Q: What does PBEsol+DMFT give for FeSeO (#14)?
A: The largest lasting moment of a d shell in the paramagnet is 0.157 μB and the largest instantaneous moment of a d shell is 1.352 μB.